According to N12, As substituting for S (site 1 of 2) in Zn4S2SeTe (Pm) (under -2.4% of biaxial strain in the (001) plane ({10-10} on the underlying hexagonal axes), 1 in 8) (remark: doubtful: it includes the strain energy of another functional's geometry) has a substitution energy E<sub>sub</sub> of 2.0 eV.
At the r2SCAN level, substitutional Ag on the Bi site (next to 6 Cu) in AuCu<sub>5</sub>Sn<sub>4</sub>Bi<sub>2</sub> (P3m1, trigonal) (1/6 substitution) shows a substitution energy E<sub>sub</sub> of 0.3 eV.
According to optB88-vdW, substitutional Bi on the Zr site in orthorhombic perovskite strontium zirconate (Pnma, orthorhombic) (1/8 substitution) (remark: doubtful: it includes the strain energy of another functional's geometry) has a substitution energy E<sub>sub</sub> of 8.9 eV.
According to mBEEF, substitutional Zr on the Ir site in NbIr (P4/mmm, tetragonal) (1/16 substitution) (remark: doubtful: it includes the strain energy of another functional's geometry) has a substitution energy E<sub>sub</sub> of 1.4 eV.
According to HSE06, substitutional Ta on the Zr site in Zr<sub>2</sub>Pd<sub>9</sub>Zn (P4/mmm, tetragonal) (1/4 substitution) has a substitution energy E<sub>sub</sub> of 1.3 eV.
According to r2SCAN, a substitutional indium impurity at the aluminum site (next to 6 Al, 3 Cu and 3 W) in WMoCu2Al8 (P312) (on 1 of 24 sublattice sites) has a substitution energy E<sub>sub</sub> of 1.1 eV.
According to HSE06, substitutional N on the O site (site 2 of 2) in rhenium dioxide trifluoride (P2<sub>1</sub>/c, monoclinic) (1/16 substitution) (remark: doubtful: it includes the strain energy of another functional's geometry) has a substitution energy E<sub>sub</sub> of 4.5 eV.
At the r2SCAN level, Pt substituting for Ta (site 1 of 3) in TaSe2 (P-6m2) (1 in 16) (remark: doubtful: it includes the strain energy of another functional's geometry) shows a substitution energy E<sub>sub</sub> of 1.9 eV.
According to r2SCAN+SOC, substitutional Sc on the Zr site in Zr<sub>2</sub>WTiTe<sub>8</sub> (P-1, triclinic) (1/6 substitution) (remark: doubtful: it includes the strain energy of another functional's geometry) has a substitution energy E<sub>sub</sub> of -0.4 eV.
According to r2SCAN, substitutional Ti on the W site in NbWIr<sub>6</sub> (P-6m2, hexagonal) (1/6 substitution) has a substitution energy E<sub>sub</sub> of -1.8 eV.
According to PBEsol, Al substituting for In in PdZnIn4 (P4/mmm) (1 in 16) has a substitution energy E<sub>sub</sub> of 0.0 eV.
At the HSE06 level, substitutional In on the Pb site in Rb<sub>4</sub>PbBr<sub>6</sub> (R-3c, rhombohedral) (1/4 substitution) shows a substitution energy E<sub>sub</sub> of 0.9 eV.
At the SevenNet-l3i5 (machine-learned potential) level, substitutional Zn on the Al site (7-fold site) in Mg<sub>2</sub>La<sub>3</sub>Al<sub>7</sub> (R-3m, rhombohedral) (1/28 substitution) shows a substitution energy E<sub>sub</sub> of 0.0 eV.
At the r2SCAN+SOC level, substitutional Ga on the Sn site in SnGe<sub>3</sub>Se<sub>3</sub>Te (R3m, rhombohedral) (1/4 substitution) (remark: doubtful: it includes the strain energy of another functional's geometry) shows a substitution energy E<sub>sub</sub> of 0.1 eV.
At the r2SCAN level, Li substituting for As (4-fold site) in Cd2GeAs4 (Pnma) (1 in 16) shows a substitution energy E<sub>sub</sub> of 0.6 eV.
At the optB88-vdW level, substitutional Mg on the Si site (next to 6 Si) in GeSi<sub>7</sub> (R-3m, rhombohedral) (1/28 substitution) (remark: doubtful: it includes the strain energy of another functional's geometry) shows a substitution energy E<sub>sub</sub> of -0.4 eV.